DFT results

Within HSE06, a Si vacancy near the interface of pseudomorphic Si₀.₇₅Ge₀.₂₅ on Si(001) (3.4 Å into the Si0.75Ge0.25 from interface 1, at a site bonded to 4 Si) (remark: one site in one model; a metastable level; a nearby site is lower; a lower state of another sort isn't counted; this method missed its lab check) is found to have an ε(0/-1) − E_VBM, Si₀.₇₅Ge₀.₂₅ of 0.62 eV, a trap depth below the Si₀.₇₅Ge₀.₂₅ conduction band edge, 0/-1 transition of 0.29 eV, a Fermi energy relative to the Si VBM at which charge states 0 and -1 are equally stable of 0.89 eV, an energy from the 0/-1 defect level up to the conduction band minimum of silicon of 0.24 eV, an ε(-1/-2) − E_VBM, Si₀.₇₅Ge₀.₂₅ of 0.16 eV and a trap depth below the Si₀.₇₅Ge₀.₂₅ conduction band edge, -1/-2 transition of 0.76 eV. interstitial H near the SiO₂/Si₀.₇₅Ge₀.₂₅(110) interface, with Si₀.₇₅Ge₀.₂₅ strained to match Si (0.1 Å into the Si0.75Ge0.25 from interface 2, bonded to 1 O at charge +1, bonded to 1 Si at charge -1) was studied in r²SCAN (remark: one site in one model; a metastable level in HSE06; the same calculation in HSE06 missed its lab check), where its ε(0/-1) − E_VBM, Si₀.₇₅Ge₀.₂₅ equals 0.07 eV. Within HSE06, a Si dangling bond (backed by one Ge, one O and one Si) with As in place of the Si near the interface of HfO2/SiO2 on Si0.75Ge0.25(001) strained to Si (0.6 Å into the Si0.75Ge0.25 from interface 1, the upper (001) face of Si0.75Ge0.25 against SiO2) (remark: one site in one model; one charge is only metastable; this method missed its lab check) is found to have an ε(0/-1) − E_VBM, Si₀.₇₅Ge₀.₂₅ of 1.28 eV, an ε(0/-2) − E_VBM, Si₀.₇₅Ge₀.₂₅ of 1.13 eV and an ε(-1/-2) − E_VBM, Si₀.₇₅Ge₀.₂₅ of 0.97 eV.